DFT results

Calculations on neutral helium at an interstitial site (He_i) in cristobalite SiO2 (space group P4_12_12, #92) (24-atom cell) with PBE0@PBE yield a calculated largest E_g near the Fermi energy of 8.505 eV and a calculated highest occupied to lowest unoccupied eigenvalue gap of 8.505 eV. Experimentally, undoped SiO2 (amorphous, fused silica) has a band gap of 9.0 eV (298 K).
With r²SCAN, we obtain for the (001) surface of NaO3Br (space group P213) (13.3 Å film) a ⟨d_NN⟩ of 1.805 angstrom, a vertical distance between the film's topmost and bottommost nuclei of 12.70 angstrom and a shortest interatomic distance of 1.647 angstrom.